First-principles data

Compound, Symmetry, System, Functional, Remark, Result
rutile (TiO2), -, "point defect Mo_Ti, charge 0, spin 1, about C2h symmetry, nucleus: O with 2 Ti at 1.89 to 1.95 Å and 1 Mo at 2.05 Å, 2.05 Å from the atom with the most spin, mean of 2 alike", PBEsol on HSE06 geometries, -, isotropic ¹⁷O HFCC 2.36 MHz; A_dip(¹⁷O) (A∥ = A_iso + 2A_dip) 1.95 MHz; net spin within the atom's Voronoi cell 0.064 electrons
amorphous In-Zn oxide (In:Zn = 2:1), -, "In atom (bonded to 5 O; 3.74 Å from the defect) at an O vacancy (charge 0; the missing O was bonded to 3 In and 1 Zn; nearest metals In at 1.6 Å, Zn at 1.8 Å, In at 2.0 Å, In at 2.9 Å and In at 3.7 Å)", HSE06 on r²SCAN geometries, "such values missed their lab check, which had only other elements; a learned potential made the glass; includes a lasting rearrangement of the glass; the sign means little, as η is near 1", quadrupole coupling constant C_Q of ¹¹⁵In -214 MHz
hydroxylated alpha-phase Al2O3 (0001) with 15.3 × 10¹⁴ bridging OH groups per cm², -, "Cl atom (in Cl3W; bonded to W; accepting an H bond from O; one of 3 alike) of the adsorbed product of the step O-H* + O-WCl4* → (O)2WCl3* + HCl (earlier: WCl5 binds at O-H and loses Cl as HCl), coverage 0.73 × 10¹⁴ cm⁻²", r²SCAN on r²SCAN+rVV10 geometries, the product may have lower forms, ground-state Bader charge of Cl -0.62 e; range of initial-state Cl 2p3/2 core-level shifts among like atoms (max − min) 0.63 eV
baddeleyite (ZrO2), -, "point defect O_i, overall spin moment 0 μB when the defect charge is 0, 1 μB when it is -1", DD-r²SCAN, "a lower electronic state was found; one charge is never the lowest (negative U); one vibration describes it poorly; from an extrapolated curve; such barriers missed their lab check, and real ones can be far lower", "classical barrier to electron trapping by the defect in charge state 0, from configuration-coordinate curves 0.11 eV; electron capture barrier from Marcus theory (initial charge state 0) 0.03 eV"
monoclinic (P21/c) HfO2 with Sr on 3.12% of the cation sites and Nb on 6.25% of the cation sites, -, "stress-free, one quasi-random Hf29Nb2SrO64 cell", r²SCAN+rVV10, -, ECN of Nb 6.6; mean bond length at Nb sites 2.047 Å; ECN of Hf 6.7; mean bond length at Hf sites 2.126 Å; ECN of Sr 6.8; mean bond length at Sr sites 2.364 Å
adsorbate-free Mo(110), -, "O atom (bonded to C and Ru) of intact adsorbed Ru(acac)3, coverage 0.65 × 10¹⁴ cm⁻²", PBEsol ΔSCF on r²SCAN+rVV10 geometries, "its lab check passed, but had no case like this; partly dissociated, with a bond stretched by over 18%; at best metastable, as a reacted form is lower; a charge-transfer final state, so the main line may lie higher", "O 1s BE (vs. EF, one-point calibration to experiment) 531.55 eV"
gaseous Sb(NEtMe)2(OH), -, name: bis(ethylmethylamido)(hydroxo)antimony, PBE0-D3(BJ)//ωB97X-D3(BJ), not checked against measurements; the ion is at best metastable, electron affinity (adiabatic) -0.04 eV; VDE (anion) 1.29 eV
"HfO2(-111) (monoclinic phase), bare surface modified by O → S exchange at 6.9 nm⁻²", -, "recoil ejection of Hf from the surface, outward normal impulse on the hafnium atom, bound to the surface via 5 sulfur neighbors and recessed 1.21 Å from the highest atom, 1.31 nm² simulation cell at 0 K", r²SCAN+rVV10 on r²SCAN geometries, not checked against measurements, "unrelaxed binding energy of Hf (cost of removal as a neutral atom, all atoms fixed) 16.71 eV"
"F/NH-terminated β-Si3N4(0001) (6.0 F/nm², 6.0 NH/nm²)", -, "etch step H(g) → H (on the site's own Si), with the surface's N-Si parted (the first reaction of H• near the Si-N back bond (to *NH) of (*N)2(*NH)SiF), A_cell = 1.50 nm²", HSE06-D3(BJ)//r²SCAN+rVV10 with a CCSD(T) cluster correction, not checked against measurements, adsorption energy E_ads before reaction (negative = exothermic) -0.02 eV; reaction energy ΔEr (product relative to isolated reactants) 1.40 eV
reaction Rh(hfac)(CO)2* + O* → Rh(CO)2* + CF3C(O)2CHC(CF3)O* on Rh(211) precovered with 5.6 O per nm², -, "1.78 nm² cell, hfac: hexafluoroacetylacetonate", harmonic transition-state theory on RPBE//rev-vdW-DF2, "the layer rearranges into a higher form than its reference, and a lower one may exist; the barrier may be too low, as DFT didn't follow the whole path; DFT didn't follow the whole path; may be too fast, as any rise to the separated fragments isn't counted", "log10 k_fwd (s⁻¹ per site, unit coverages) at 200 °C -6.8; log10 k_fwd (s⁻¹ per site, unit coverages) at 300 °C -3.5; log10 k_fwd (s⁻¹ per site, unit coverages) at 400 °C -1.1"
the reaction SiHF3* → SiF3* + H* on Co/Si-terminated CoSi2(110), -, -, RPBE//rev-vdW-DF2, not checked against measurements, ΔEr (each adsorbed species calculated separately) -0.45 eV
one C atom on free-standing graphene with a divacancy rebuilt as three pentagons and three heptagons, -, -, HSE06-D3(BJ) on r²SCAN+rVV10 geometries, barely checked against measurements, "binding energy at the most stable site (relative to the free atom, positive if bound) 4.56 eV; energy of the deepest site relative to adsorption on the pristine sheet -3.60 eV"
"hydrogen interstitial defect in a-In-Hf-O, In/Hf = 5/1", -, "in charge state +1, bonded as H–O(In)3 with O–In distances 2.18, 2.22, 2.29 Å, next O 1.67 Å from H", DFT-r2SCAN, a learned potential made the glass; this method's wavenumbers just missed their lab check, O-H stretching mode frequency (harmonic) 2994 cm-1; r(O–H) 1.001 Å; net Bader charge of H 0.62 e
[Hf(C2H3O2)(OH)2(H2O)4]⁺(aq), -, "distorted dodecahedral, singlet, ligand bound by 2 carboxyl O; ligand, in any protonation state: acetate", ωB97M-V/SMD//B3LYP-D4 with no outer waters, -, IAO charge on Hf 1.73 e; intrinsic atomic orbital charge on the acetate ligand -0.55 e; average OH ligand charge (IAO) -0.48 e; average IAO charge per water ligand 0.19 e; most positive H atomic charge (IAO) 0.440 e
adsorbate-free Pt(111), -, "C atom (in C6H14NSi; bonded to H, N and 2 C; one of 2 alike) of reacted SiH3(NiPr2) (split into C6H14NSi (on Pt) and 3 × H (on Pt)), coverage 0.94 × 10¹⁴ cm⁻²", PBEsol ΔSCF on r²SCAN+rVV10 geometries, "not checked against measurements; other products may be lower; a charge-transfer final state, so the main line may lie higher", "core-level C 1s binding-energy shift (relative to C bonded to H, N and 2 C in gaseous SiH3(NiPr2), after adding the adsorbate-free surface's work function) 0.06 eV"
AlN in the NaCl (B1) structure containing 8.33% beryllium and 8.33% hafnium on the metal sites, -, "stress-free, Al40Be4Hf4N48 SQS supercell, one configuration", DFT (LDA), not checked against measurements, cell parameter a 4.062 Å
AlN, -, "Mg_Al-Ca_Al, net charge 0, S = 1 spin state, roughly Cs-symmetric", DFT-HSE06, the ground state is unsure, net spin magnetization summed over all Al sites -0.01 electrons; net spin magnetization summed over all Ca sites 0.10 electrons; net spin magnetization summed over all Mg sites 0.00 electrons; net spin magnetization summed over all N sites 1.91 electrons
4H-SiC, P63mc, "vacancy of Si next to interstitial H, on the quasi-cubic site of Si, net spin 1 μB at charge -2 and 0 μB at charge -3", DFT-r2SCAN, such values missed their lab check, "E_rel (q = -2, from the q = -3 geometry) 0.30 eV; mean number of phonons emitted (Huang–Rhys factor) on relaxing in charge state -2 from the charge -3 geometry 4.1; accepting-mode phonon energy ħΩ for charge state -2, along the -2/-3 configuration coordinate 63 meV; E_rel (q = -3, from the q = -2 geometry) 0.36 eV; mean number of phonons emitted (Huang–Rhys factor) on relaxing in charge state -3 from the charge -2 geometry 4.6; accepting-mode phonon energy ħΩ for charge state -3, along the -2/-3 configuration coordinate 69 meV"
"heavily silicon-doped BAs (F-43m, 2.3×10²¹ dopant atoms/cm³ on 6.25% of the boron sites)", -, "without spin-orbit coupling, periodic arrangement of neutral dopant atoms, undoped bulk r2SCAN cell dimensions", TASK on r²SCAN geometries, not checked against measurements, electron Fermi energy (EF − Ec) from the unperturbed host band structure at the same carrier concentration 0.464 eV; g(EF) of the undoped host in the rigid-band model at equal electron concentration 8.9e+21 per eV per cm³
Nb atom occupying an Ti site in amorphous Ru50Ti50, -, average over sites, PBEsol on r²SCAN geometries, the same calculation in r2SCAN missed its lab check; a learned potential made the glass; only 1 site gave a value; sites were chosen for an easy hop of the host's atom, "ΔEa vs Ti self-diffusion, vacancy hop (barrier difference − binding) 0.18 eV"
rhombohedral LaAlO3, "R-3c, No. 167", "point defect Ni_Al, most stable geometry for each charge state", DD-r²SCAN, "rough, as the host's stress is far from linear; not checked against measurements", "defect relaxation volume in charge state +1 at EF = E_VBM -1.1 Å3; relaxation volume (charge state +1, electron reservoir at the CBM) -2.4 Å3; formation energy shift per percent of tensile biaxial (001) strain, q = +1, at EF = EV 17 meV/%; dE^f/dε under [100] uniaxial tension, charge state +1, EF = EV 4 meV/%"
first transition state in the aqueous oxidation of the Si-H bond of Si(CH3)3-H (a cluster model of hydrogen-rich SiC or SiCO) by HO2⁻, -, "3 further explicit waters, etchant at 1 mol/L, multistep oxidation; at this point: Si-O forms and H transfer", ωB97M-V/SMD//B3LYP-D4, -, WBI(Si–H_leaving) 0.74; net atomic charge of the silicon centre from intrinsic atomic orbitals 1.24 e; IAO atomic charge on the departing H atom -0.30 e; Wiberg bond index of the forming Si–O bond 0.19
"p(2×1)-O/W(110) (0.5 ML, threefold hollow)", -, "O atom (in C5MoO5; bonded to C; one of 5 alike) of reacted Mo(CO)6 (split into C5MoO5 (on O) and CO (on W)), coverage 0.88 × 10¹⁴ cm⁻²", r²SCAN+rVV10, other products may be lower, length of the O–C bond 1.15 Å; z coordinate relative to the highest non-hydrogen atom of the slab without adsorbate 1.9 Å
C on the O site near the a-SiO2/a-InGaZnO4 heterointerface (interface model 2), -, 3.4 angstroms inside the InGaZnO4 (amorphous) from interface 2, TASK, one site in one model; a metastable level in HSE06; the glass itself may hold the carrier; includes a wider rearrangement of the stack; the same calculation in HSE06 missed its lab check, (+2/+1) charge transition level above the VBM of amorphous InGaZnO4 1.77 eV; (+1/0) charge transition level above the VBM of amorphous InGaZnO4 2.00 eV
isolated Pd_ad on H:Ge(100)-(2×1) (one Ge–H bond per dimer atom), -, -, HSE06+D3(BJ)//r²SCAN+rVV10, "the same calculation in r2SCAN+rVV10 missed its lab check on metal adatoms; the adatom is metastable, as it's lower once it enters or rearranges the surface", ΔE_ads from the free atom (negative = exothermic) -2.985 eV
rearranged form of α-cristobalite SiO2(101) with NH2, -, "recoil ejection of Si(NH2) from the surface, entire Si(NH2) fragment knocked perpendicularly away from the surface, initially held by 3 Si–O bonds with its Si atom 2.35 Å lower than the highest atom, lateral cell area 1.63 nm², 0 K", r²SCAN molecular dynamics, not checked against measurements, outward E_kin of Si(NH2) after escape (estimate for 25.7 eV recoil) 3.23 eV; outward E_kin of Si(NH2) after escape (estimate for 27.97 eV recoil) 7.03 eV
B on Si's site with added H near the interface of Si4O5N2 on Si(001), -, 3.5 Å into the Si from interface 1, DFT-HSE06, one site in one model; this method missed its lab check, "isotropic Si-29 hyperfine coupling constant of the atom with the largest spin density, charge state -1 -218.8 MHz"
unpassivated (010) face of β-Ga2O3, -, "ordered monolayer of the thiol C4H10S (R-SH → RS* + H*, R = butyl, H* on a surface anion), packing density 1.46 molecules/nm², 1 per supercell", rev-vdW-DF2, this kind of calculation missed its lab check, "height of the monolayer's topmost atom above that of the uncoated surface, excluding hydrogen atoms 3.8 Å"
GaSb, "F-43m, No. 216", "Sb-site O at the 30° Ga-core Shockley partial, Burgers vector 1/6⟨112⟩, line along ⟨110⟩, glide plane (111), core structure: glide set, with its core atoms paired along the line, one defect per 17.3 Å of line", DFT-r2SCAN, "this method missed its lab check in Si; includes the potential of a charged line, which depends on the cell", "segregation energy from the bulk (charge state -1) to the dislocation core (charge state +1), Fermi level at mid-gap, sign chosen so that positive means attraction 0.95 eV; Eb to the dislocation (q = +1, Eb > 0 attractive) 1.03 eV; Eb to the dislocation (q = -1, Eb > 0 attractive) 0.65 eV"
GaN, -, "F_N-Be_Ga, overall spin moment 1 μB when the defect charge is 0, 0 μB when it is -1", HISS + one-dimensional multiphonon theory with HSE06 coupling, "one charge is never the lowest (negative U); from an extrapolated curve; other routes probably dominate; such values missed their lab check badly, and real capture can be far faster", "direct NMP hole capture cross section, 300 K, charge state -1 5e-23 cm²"
CH3CHC* → CH2CHC* + H* on the Si/Ti-terminated C54-TiSi2(131) surface (lattice parameters a < b < c), -, -, optB88-vdW//rev-vdW-DF2, not checked against measurements, ΔEr (each adsorbed species calculated separately) 0.11 eV
Nb, -, "diffusion of the Ti_Nb-V_Nb complex, path: the lowest for long-range travel", DFT-PBEsol, an unconfirmed saddle, migration barrier 0.49 eV